Calculated properties

Formula, System, Method, Remark, Result
free-standing (001) slab of antipolar orthorhombic (Pbca) ZrO2 with 2 cation layers, "indexed on a 10.1 × 5.3 × 5.1 Å cell, bare", r2SCAN+rVV10, "not checked against measurements; the film left that phase as it relaxed, and what it became depends on the search; the k-mesh can miss a band edge", average ionization potential of the two surfaces 7.51 eV; χ (mean of both faces) 3.12 eV; calculated bandgap energy (counting any surface states) 4.39 eV
"substrate-free HfO2 film with a thickness of 6 cation layers, cut parallel to the (001) plane of the polar Pca21 crystal", "polar axis c, at -3% biaxial strain, with 1 × (OH⁻ added on the positive face and H⁺ added on the negative face) per 25 Å² cell", r2SCAN+rVV10, the same calculation in HSE06 missed its lab check; sensitive to the arrangement of H; the k-mesh can miss a band edge, "IP (bulk VBM, P⁺ surface) 6.74 eV; ionisation potential from the bulk valence band maximum at the negatively polarised face 7.32 eV"
"substrate-free Hf0.5Zr0.5O2 film with a thickness of 6 cation layers, cut parallel to the (010) plane of the polar Pca21 crystal", "polar axis c, Hf and Zr in alternate planes, with 1 × (O replaced by 2 F) on each face per 27 Å² cell", HSE06 on r2SCAN+rVV10 geometries, this method missed its lab check; the k-mesh can miss a band edge, ionisation energy I from bulk Ev (mean of top and bottom faces) 9.75 eV
freestanding (001)-oriented rutile TiO2 (P42/mnm) film 10 cation layers thick, "2×2 cell, with 4 NH3 taken up on each face per 84 Å² cell", r2SCAN+rVV10, the same calculation in HSE06 missed its lab check; sensitive to the arrangement of H; the k-mesh can miss a band edge, ionisation energy I from bulk Ev (mean of top and bottom faces) 3.98 eV
free-standing (11-20)-cut membrane of corundum-structured Al2O3 (R-3c) comprising 6 cationic layers, "indexed on a 4.8 × 4.8 × 13.0 Å cell, with 1 NH3 taken up on each face per 36 Å² cell", r2SCAN+rVV10, not checked against measurements; sensitive to the arrangement of H; the k-mesh can miss a band edge, average ionization potential of the two surfaces 5.72 eV; χ (mean of both faces) 1.24 eV; calculated bandgap energy (counting any surface states) 4.48 eV